First-principles data

crystal; case; functional; remark; result
(2×1) Si(100) with F on every dimer atom, one each; etch step (*Si)2(*SiF)Si• + CH3F(g) → (*Si)2(*SiF)SiF + CH3(g) (the dangling bond taking F from CH3F), 1.18 nm² supercell; r2SCAN+rVV10; "this method missed its lab check on barriers; a higher saddle may lie on the way; a lower path may exist; a structure isn't fully relaxed; its electronic state is in doubt; semilocal DFT tends to lower or remove radicals' barriers"; "activation barrier relative to the adsorbed state 0.67 eV; energy of the TS referenced to the separated reactants 0.21 eV; activation energy of the reverse reaction, measured from the adsorbed products 1.33 eV; overall activation barrier including product desorption (maximum energy increase from any state to a subsequent one) 0.67 eV"
dried amorphous SiO₂ with 1.4 × 10¹⁴ free OH/cm² and strained, exposed surface Si; reaction SiH3Cl → SiH3* + Cl*, surface cell area 1.45 nm²; rev-vdW-DF2//r2SCAN+rVV10; "r2SCAN+rVV10 missed its lab check on barriers; one patch of a glass that a learned potential made; the slab has a lower form"; "activation energy from the adsorbed state 0.60 eV; transition-state energy referenced to the reactants at infinite separation 0.18 eV"